First-principles data

Compound; Space group; System; Method; Remark; Result
bare Cu(111); -; "reaction Ru(tmm)(CO)3 → Ru(tmm)(CO)2* + CO* (Ru(tmm)(CO)3 = tricarbonyl(trimethylenemethane)ruthenium) at a full inhibitor layer of pivalic acid (bound by tBuCOOH → C5H9O2* + ½ H2; 3.4 per nm²), less one molecule per cell,, 1.48 nm² cell"; rev-vdW-DF2//r²SCAN+rVV10; "not checked against measurements; an unconfirmed saddle; the inhibitors move aside, over an unknown barrier"; "ETS relative to the separated reactants 0.10 eV; energy barrier with respect to the adsorbed state 0.43 eV; ΔE‡ shift of the TS level by the inhibitor (inhibited − uninhibited, best site on each) 0.17 eV"
dissociative (e,2e) reaction of gas-phase FeO₂ leading to neutral FeO and the O⁺ ion; -; -; CCSD(T)//ωB97X-D3(BJ); "not checked against measurements; some of this molecule's thresholds have a large triples correction; a ground state's spin is unsure"; 0 K thermochemical limit for the reaction 17.85 eV
alpha-cristobalite SiO₂ (101) surface, single silanol coverage 4.9 /nm²; -; reaction O-H* + CoCp2 → O-Co(C5H5)* + CpH (first ligand exchange), surface cell area 1.63 nm²; rev-vdW-DF2//r²SCAN+rVV10; not checked against measurements; "pre-reaction adsorption energy, negative when bound -0.63 eV; reaction energy from separated reactants to adsorbed products, before desorption -0.18 eV"
In-Zn-O in the amorphous phase (In:Zn at. ratio 2:1); -; "O atom (bonded to 2 In and 1 Zn; 3.48 Å from the defect) at an O vacancy (charge 0; the missing O was bonded to 3 In and 1 Zn; nearest metals In at 1.7 Å, Zn at 1.8 Å, In at 2.2 Å, In at 3.0 Å and In at 3.3 Å)"; HSE06 on r²SCAN geometries; "such values missed their lab check; a learned potential made the glass; it may ionize in a larger cell"; C_Q (e²qQ/h) of ¹⁷O 3.17 MHz
non-crystalline In–Ga–Zn oxide with [In]:[Ga]:[Zn] = 3:1:1; -; "O atom (bonded to 3 In and 1 Zn; 3.06 Å from the defect) at interstitial H (charge -1; as H on metal; nearest metals Zn at 1.6 Å, Zn at 1.7 Å, In at 2.6 Å, In at 2.7 Å and In at 3.5 Å)"; r²SCAN; "not checked against measurements; a learned potential made the glass; usually not the lowest form at this charge; includes a lasting rearrangement of the glass; without the cell's charged background, about 0.2 eV higher per unit of positive charge; with the core hole its sign may differ"; "initial-state O 1s core-level shift (CLS) from the mean O binding energy in the defect-free film -0.34 eV; initial-state O 1s core-level binding energy shift relative to the same atom in the defect-free structure -0.01 eV"
gaseous SiCl3(OH); -; name: trichloro(hydroxy)silane; ωB97M-V without VV10//ωB97X-D3(BJ); -; μ_tot 1.56 D
the gas-phase ion-pair formation e⁻ + CoCl2(NCMe) → CoCl(NCMe)⁺ + Cl⁻ + e⁻; -; NCMe: acetonitrile; r²SCAN-D4//ωB97X-D3(BJ); not checked against measurements; 0 K thermochemical limit for the reaction 7.13 eV
rhombohedral ZnInGaO₄; R3m, No. 160; P dopant on an O site, ordered structure, O site coordinated by 3 Ga and 1 Zn, -1 charge state, electron-phonon scattering neglected, defect concentration 1×10²⁰ cm⁻³, directionally averaged; HSE06 (partly with r²SCAN force constants) + T-matrix and Boltzmann transport; "the same calculation in r2SCAN missed its lab check on dopants that give free carriers; the defect's scattering is probably a little low; the real, disordered material conducts heat much less well"; "lattice thermal conductivity at 300 K with a boundary scattering length of 20 nm 4.67 W/m-K; lattice thermal conductivity at 300 K with a boundary scattering length of 100 nm 7.23 W/m-K; lattice thermal conductivity at 300 K with a boundary scattering length of 1000 nm 11.1 W/m-K"
the gas-phase dissociation BH(NH3) → BH + NH3; -; -; ωB97M-V//ωB97X-D3(BJ); "not checked against measurements; a ground state's spin is unsure"; bond dissociation energy at 0 K 0.67 eV
yttrium and scandium co-doped monoclinic Hf₀.₅Zr₀.₅O₂ (P21/c) on 3.12% and 3.12% of cation sites respectively, with 1.56% of O sites vacant for charge compensation; -; stress-free, Hf₁₅Zr₁₅YScO₆₃ SQS supercell, one configuration; r²SCAN+rVV10; -; "lattice angle β 99.2 °; V per cation 34.79 Å3"
WBr₃ adspecies on the Si termination of tetragonal WSi₂(112); -; -; rev-vdW-DF2; this method missed its lab check; "Ead (negative = bound) -5.65 eV; formation energy (reference species: W(s), HBr(g), H₂(g)) -3.82 eV"
wet-etch step in which HCl in water breaks the Al-O bond of the Al₂O₃ cluster model AlF₂(H₂O)-OAl(OH)₂(H₂O); -; 3 more waters included explicitly, 1 mol dm⁻³ etchant with its components already associated, metal first takes up the new ligand; LC-ωPBE-D3(BJ)/SMD//B3LYP-D4; "this method missed its lab check; includes the metal's uptake of water; the metal may hold too few waters; forms with a further bridge, which can be much lower, were left out"; "free energy of the pre-reaction complex with respect to the isolated reactants at 25 °C -37.9 kJ/mol; relative Gibbs energy of TS1 (Al-Cl formation, 25 °C, separated reactants taken as zero) -7.0 kJ/mol; Gibbs free energy change from the separated reactants to the bond-intact intermediate bearing a new non-water ligand on the metal center at 25 °C -30.4 kJ/mol; Gibbs free energy of TS2 (Al–O bond cleavage) relative to the separated reactants at 25 °C 7.1 kJ/mol; relative free energy of the product complex (PC) at 25 °C, with the sum of the isolated reactants set to zero 0.4 kJ/mol"